Calculated properties

crystal & space group & case & theory & result \\
\hline
PtIrHf & Cmcm & Mössbauer hyperfine parameters of 193Ir & r2SCAN & Ir Mössbauer isomer shift with respect to iridium metal 0.54 mm/s \\
AuPd$_{12}$B$_4$ & Im$\bar{3}$ & - & r2SCAN & EFG tensor eigenvalue V$_{zz}$ for Pd 4.10 ×10²¹ V/m²; Pd quadrupolar asymmetry parameter η$_Q$ 0.90; Pd NQCC (absolute value) 65.4 MHz; highest zero-field quadrupole resonance frequency of the Pd nuclei 17.6 MHz; EFG tensor eigenvalue V$_{zz}$ for Au 0.00 ×10²¹ V/m²; EFG tensor eigenvalue V$_{zz}$ for B 0.20 ×10²¹ V/m² \\
C$_8$H$_4$F$_3$NO$_3$ & Pnma & - & r2SCAN+SOC & valence-band spin splitting 0.00 meV; spin-splitting parameter α of the valence band 0.00 eV Å; spin-splitting energy ΔE (CB) 0.00 meV; spin-splitting coefficient α for conduction electrons 0.00 eV Å \\
Cu$_3$K$_2$CsAs$_2$ & R$\bar{3}$m & - & r2SCAN+rVV10 & bandgap pressure coefficient α$_P$ -111 meV/GPa; calculated hydrostatic deformation potential of the gap (dE_g/dlnV) 3.20 eV; calculated a$_V$ (lowest direct gap) 3.20 eV; bulk modulus −V(∂P/∂V) 28.8 GPa \\
Hf6Fe5Co & Immm & - & r2SCAN & distance between the nearest hafnium and iron atoms 2.70 angstrom; distance between the nearest hafnium and cobalt atoms 2.73 angstrom \\
Sn$_3$Ca$_5$ & I4/mcm & - & r2SCAN & closest Ca–Ca contact distance 3.12 angstrom; closest Sn–Sn contact distance 3.12 angstrom; distance between the nearest calcium and tin atoms 3.18 angstrom \\
C26H20B2F8N8Pd & P-1 & - & r2SCAN+rVV10 & hole effective mass m$_h$* at 13° to the [01$\bar{1}$] axis 1.0 m0; hole effective mass m$_h$* at 10° to the [111] axis 3.7 m0; effective hole mass along a direction tilted 29° from the normal to the b–c plane 17 m0 \\
PdNi$_2$Co$_3$ & C2/m & - & r2SCAN & magnetic moment per atom 1.24 μ_B/atom \\
MgGeF$_4$ & C2 & - & HSE06 & calculated energy band gap 5.67 eV \\
Pd$_4$Ca$_3$Sr$_3$ & Amm2 & - & r2SCAN & hyperbolic bandwidth 0.00 eV; absorptive part ε$_2$ of the interband dielectric function averaged from 800 to 2500 nm 35 \\
NiTe$_2$O$_5$ & Pnma & - & r2SCAN+U & average electron effective mass 1.80 m0 \\
PaCr$_3$Li$_2$N$_6$ & C2/m & - & r2SCAN & distance between the nearest chromium and nitrogen atoms 1.96 angstrom; distance between the nearest lithium and nitrogen atoms 2.19 angstrom; distance between the nearest protactinium and nitrogen atoms 2.20 angstrom \\
Y2RhGe2 & P4/mbm & - & r2SCAN & imaginary part of the interband dielectric function at 3 eV 12; imaginary part of the interband dielectric function at 5 eV 9.0 \\
TlMg(SO4)2 & R-3 & - & r2SCAN & EFG tensor eigenvalue V$_{zz}$ for S 0.86 ×10²¹ V/m²; S quadrupolar asymmetry parameter η$_Q$ 0.30; S NQCC (absolute value) 1.45 MHz; highest zero-field quadrupole resonance frequency of the S nuclei 0.733 MHz \\
InCa$_2$N$_2$ & C2/m & - & r2SCAN & single-crystal elastic constant C11 138 GPa; single-crystal elastic constant C12 35.7 GPa; single-crystal elastic constant C13 39.7 GPa; single-crystal elastic constant C22 150 GPa; single-crystal elastic constant C23 49.5 GPa; single-crystal elastic constant C33 158 GPa \\
ZnCrHf$_2$ & P4/mmm & - & r2SCAN & average on-site plus induced spin moment μ$_s$ per Cr 1.48 μB \\